Calculated properties

formula  symmetry  method  result
NiAs-type MgTe  P63/mmc, no. 194  DD-RSH-CAM with spin-orbit coupling  calculated DD-RSH-CAM direct–fundamental gap difference Eg,dir − Eg 1.38 eV
Cs4Cu2Mg2Ga2Se5S3  C2, no. 5  HSEsol  calculated direct band gap 2.30 eV; calculated density 4.68 g/cm^3; signed distance to the hull of all other phases (positive above) 63 meV/atom
GeVO4  I41md, no. 109  r²SCAN+U  calculated density 5.43 g/cm^3; signed distance to the hull of all other phases (positive above) -3 meV/atom
BaNi4O8  R-3m, no. 166  r²SCAN+U  ΔEf -1.25 eV/atom